{"formula": "AgInTe2", "sg": "P3m1", "case": "(0001)-plane biaxial strain: +0.8%", "xc": "PBEsol", "out-of-plane strain normal to (0001) [%]": -0.626}
{"formula": "ordered InP0.2As0.8", "sg": "Imm2", "case": "+2.25% (100) biaxial strain, out-of-plane dimension fixed", "xc": "PBEsol0", "remark": "doubtful: the k-mesh, or the interpolation on it, may be too coarse", "calculated Eg [eV]": 0.70}